Computed values

Within RPBE, NH2 on the clean W-terminated WC(0001) surface (undissociated, 1.14 molecules/nm²) (remark: the same calculation in r2SCAN+rVV10 missed its lab check; at best metastable, as a reacted form is lower in r2SCAN+rVV10) is found to have an adsorption energy (negative if bound) of -3.23 eV.

adsorbed W(CH3)6 on tetragonal WSi2(112) (Si termination, Si precoverage 14.5 nm⁻²) (lateral cell area: 1.24 nm²) was studied in optB88-vdW//rev-vdW-DF2 (remark: the same calculation in rev-vdW-DF2 missed its lab check on clean surfaces; an adsorbed state may be short-lived; the search may have missed a lower arrangement of the layer), where its adsorption energy (negative if bound) equals -0.79 eV.

PtF3 on Si-terminated PtSi(011) (cell axes b < a < c) pre-covered with 12.7 Pt/nm² (lateral cell area: 1.58 nm²) was studied in RPBE//rev-vdW-DF2 (remark: the same calculation in rev-vdW-DF2 missed its lab check on clean surfaces; the surface itself rearranges; a bond is so stretched that an adsorbate may be little more than its pieces; the layer rearranges into a lower form than its reference; an adsorbed state may be short-lived; the layer has a lower arrangement that the search missed; the layer is metastable), where its adsorption energy (negative if bound) equals -2.79 eV.

Within rev-vdW-DF2//r2SCAN+rVV10, MgCp2 adsorbed on amorphous Al2O3 with 7.2 F per nm² (undissociated, 0.90 molecules/nm²) (remark: not checked against measurements; partly dissociated, with a bond stretched by over 18%; one small patch, and a learned potential made the glass; the surface is metastable, as it has a lower form; a bond of the surface opens) is found to have an adsorption energy (negative if bound) of -1.65 eV.

Within r2SCAN+rVV10//rev-vdW-DF2, HCOOH on Ru(0001) with 5.9 preadsorbed O atoms per nm² (lateral cell area: 1.02 nm²) (remark: the same calculation in rev-vdW-DF2 missed its lab check on clean surfaces) is found to have an adsorption energy (negative if bound) of -1.21 eV and a change in adsorption energy from the clean surface (positive if weaker) of -0.19 eV.

Within r2SCAN+rVV10, SiH(NMe2)3 adsorbed on bare bixbyite In2O3(111) (undissociated, 0.56 molecules/nm²) (remark: not checked against measurements; at best metastable, as a reacted form is lower in r2SCAN+rVV10) is found to have an adsorption energy (negative if bound) of -1.76 eV.

C2H4 adsorbed on GaN(0001), with NH2 on three in four of the top Ga atoms and NH3 on the rest (coverage 0.95 per nm², intact) was studied in ωB97M-V//r2SCAN+rVV10 (remark: not checked against measurements; the slab has an unscreened polarization field), where its adsorption energy (negative if bound) equals -0.25 eV.

MoO2I2 on CO-precovered Mo(110) (10.7 CO/nm²) (lateral cell area: 1.12 nm²) was studied in optB88-vdW//rev-vdW-DF2 (remark: the same calculation in rev-vdW-DF2 missed its lab check on clean surfaces; the layer rearranges into a higher form than its reference, and a lower one may exist), where its adsorption energy (negative if bound) equals -1.38 eV.

Within r2SCAN+rVV10//rev-vdW-DF2, adsorbed H2 on the silicon-terminated (111) surface of C54-phase TiSi2 already bearing 10.3 chlorine adatoms per square nanometer (lateral cell area: 1.36 nm²) (remark: the same calculation in rev-vdW-DF2 missed its lab check on clean surfaces; the surface itself rearranges; the layer rearranges into a lower form than its reference; an adsorbed state may be short-lived; the layer has a lower arrangement that the search missed; may include a further rebuilding of the surface) is found to have an adsorption energy (negative if bound) of -0.08 eV and a change in adsorption energy from the clean surface (positive if weaker) of -0.03 eV.

Al(CH3CH(CH2)CH3)3 adsorbed on Al-terminated RuAl(100) precovered with 3.7 Cl per nm² (lateral cell area: 1.61 nm²) was studied in RPBE//rev-vdW-DF2 (remark: the same calculation in rev-vdW-DF2 missed its lab check on clean surfaces), where its adsorption energy (negative if bound) equals 0.77 eV and its change in adsorption energy from the clean surface (positive if weaker) equals 0.57 eV.

H2O2 adsorbed on hydroxylated β-Ga2O3(010) with 5.8 terminal OH and 5.8 bridging OH per nm² (undissociated, 0.73 molecules/nm²) was studied in HSE06-D3//r2SCAN+rVV10 (remark: not checked against measurements), where its adsorption energy (negative if bound) equals -0.98 eV.

GeH4 adsorbed on germanium (100)-(2×1) with one OH and one H on every dimer, the OH groups lined up on the same side of the row (undissociated, 0.78 molecules/nm²) was studied in ωB97M-V//r2SCAN+rVV10 (remark: not checked against measurements), where its adsorption energy (negative if bound) equals -0.33 eV.

(CH3)3CNH2 on PF3-precovered Ir(111) (2.9 PF3/nm²) (lateral cell area: 1.03 nm²) was studied in rev-vdW-DF2 (remark: this method missed its lab check on clean surfaces), where its adsorption energy (negative if bound) equals -1.69 eV and its change in adsorption energy from the clean surface (positive if weaker) equals -0.12 eV.

Within rev-vdW-DF2, RuCl2(CO)3 adsorbed on Ru/Si-terminated CsCl-type RuSi(110) precovered with 3.1 N(CH3)2 per nm² (lateral cell area: 0.97 nm²) (remark: this method missed its lab check on clean surfaces; the surface itself rearranges) is found to have an adsorption energy (negative if bound) of -3.14 eV and a change in adsorption energy from the clean surface (positive if weaker) of 0.02 eV.

Within rev-vdW-DF2//r2SCAN+rVV10, NH2 adsorbed on amorphous Ta2O5 with 4.7 OH per nm² (coverage 0.79 per nm², intact) (remark: not checked against measurements; one small patch, and a learned potential made the glass; the surface is metastable, as it has a lower form; at best metastable, as a reacted form is lower in r2SCAN+rVV10) is found to have an adsorption energy (negative if bound) of -0.95 eV.

SiF3CH3 on Co/Si-terminated CoSi2(110) was studied in rev-vdW-DF2 (remark: this method missed its lab check), where its adsorption energy (negative if bound) equals -0.29 eV and its formation energy (against CH4(g), SiH4(g), HF(g) and H2(g)) equals -4.16 eV.

Cp2Ru on the clean NiO(100) surface (undissociated, 0.73 molecules/nm²) was studied in r2SCAN+rVV10 (remark: not checked against measurements; no Hubbard U), where its adsorption energy (negative if bound) equals -0.82 eV.

Within RPBE-D3//r2SCAN+rVV10, SiMe3(NMe2) adsorbed on bare diamond(100), with symmetric dimers (2×1) (undissociated, 0.99 molecules/nm²) (remark: the same calculation in r2SCAN+rVV10 missed its lab check; at best metastable, as a reacted form is lower in r2SCAN+rVV10) is found to have an adsorption energy (negative if bound) of -0.43 eV.

Al(C2H5)3 adsorbed on Al/Co-terminated CoAl(110) precovered with 2.2 CH2CHCH2 per nm² (0.91 nm² cell) was studied in r2SCAN+rVV10//rev-vdW-DF2 (remark: the same calculation in rev-vdW-DF2 missed its lab check on clean surfaces; an adsorbed state may be short-lived; the slab's lower magnetic state isn't used), where its adsorption energy (negative if bound) equals -1.26 eV and its change in adsorption energy from the clean surface (positive if weaker) equals 0.63 eV.

the Al(C2H5)3 adsorbate on the Al3Sc(111) slab with mixed Al–Sc termination and a pre-existing I adlayer of 5.2 atoms/nm² (lateral cell area: 1.16 nm²) was studied in RPBE//rev-vdW-DF2 (remark: the same calculation in rev-vdW-DF2 missed its lab check on clean surfaces), where its adsorption energy (negative if bound) equals 0.41 eV.

Within optB88-vdW//rev-vdW-DF2, adsorbed SiH3Cl on Si-terminated TaSi2(10-12) carrying 6.5 pre-adsorbed I per nm² (lateral cell area: 1.53 nm²) (remark: the same calculation in rev-vdW-DF2 missed its lab check on clean surfaces; the surface itself rearranges; an adsorbed state may be short-lived) is found to have an adsorption energy (negative if bound) of -0.34 eV.

SiMe3(NMe2) adsorbed on bare monoclinic ZrO2(001) (coverage 0.93 per nm², intact) was studied in HSE06-D3//r2SCAN+rVV10 (remark: not checked against measurements; the surface is metastable, as it has a lower form; a bond of the surface opens), where its adsorption energy (negative if bound) equals -2.03 eV.

CH4 adsorbed on Al-terminated D023-ZrAl3(110) was studied in r2SCAN+rVV10//rev-vdW-DF2 (remark: the same calculation in rev-vdW-DF2 missed its lab check), where its adsorption energy (negative if bound) equals -0.13 eV.

H2O2 adsorbed on W(110), with half a layer of O in threefold hollows (2×1) (coverage 0.88 per nm², intact) was studied in r2SCAN+rVV10 (remark: not checked against measurements; at best metastable, as a reacted form is lower in r2SCAN+rVV10), where its adsorption energy (negative if bound) equals -0.90 eV.

Within rev-vdW-DF2//r2SCAN+rVV10, OH on β-Si3N4(0001) with 6.0 Si-H and 6.0 NH per nm² (undissociated, 0.67 molecules/nm²) (remark: not checked against measurements; at best metastable, as a reacted form is lower in r2SCAN+rVV10; a bond of the surface opens) is found to have an adsorption energy (negative if bound) of -1.46 eV.

Al(iPr-amd)(CH3)2 adsorbate on the Al-terminated (10-11) surface of Ni2Al3 (iPr-amd: N,N'-diisopropylacetamidinate) was studied in rev-vdW-DF2 (remark: this method missed its lab check; some starts fell apart, so it may be short-lived), where its adsorption energy (negative if bound) equals -1.73 eV and its formation energy (against Al(s), CH4(g), NH3(g) and H2(g)) equals 4.95 eV.

Within optB88-vdW//rev-vdW-DF2, Rh(hfac)(CO)2 adsorbed on Rh(211) precovered with 11.2 B per nm² (1.78 nm² cell, hfac: hexafluoroacetylacetonate) (remark: the same calculation in rev-vdW-DF2 missed its lab check on clean surfaces) is found to have an adsorption energy (negative if bound) of -3.25 eV.

Within rev-vdW-DF2//r2SCAN+rVV10, acetylacetone (enol) adsorbed on GaAs(110), with one OH on each top Ga and one H on each top As (undissociated, 0.74 molecules/nm²) (remark: not checked against measurements; the surface is metastable, as it has a lower form) is found to have an adsorption energy (negative if bound) of -0.75 eV.

Within RPBE-D3//r2SCAN+rVV10, B2H6 adsorbed on Si(111)-(1×1)-Cl with monolayer Cl termination of the top Si atoms (undissociated, 0.87 molecules/nm²) (remark: not checked against measurements) is found to have an adsorption energy (negative if bound) of -0.18 eV.

amorphous HfO2 with 6.7 F per nm², with adsorbed AsH3 (undissociated, 0.84 molecules/nm²) was studied in HSE06-D3//r2SCAN+rVV10 (remark: not checked against measurements; one small patch, and a learned potential made the glass; the surface is metastable, as it has a lower form; a bond of the surface opens), where its adsorption energy (negative if bound) equals -0.82 eV.

Within optB88-vdW//rev-vdW-DF2, atomic Cl adsorbed on Co/Si-terminated CoSi(100) precovered with 0.6 iPr-dad per nm² (1.56 nm² cell, iPr-dad: 1,4-diisopropyl-1,4-diazabutadiene) (remark: the same calculation in rev-vdW-DF2 missed its lab check on clean surfaces) is found to have an adsorption energy (negative if bound) of -3.61 eV.

Within r2SCAN+rVV10, trimethyl(methylcyclopentadienyl)platinum(IV) on the clean Ta(110) surface (undissociated, 0.81 molecules/nm²) (remark: this method missed its lab check; partly dissociated, with a bond stretched by over 18%; at best metastable, as a reacted form is lower in r2SCAN+rVV10) is found to have an adsorption energy (negative if bound) of -2.96 eV.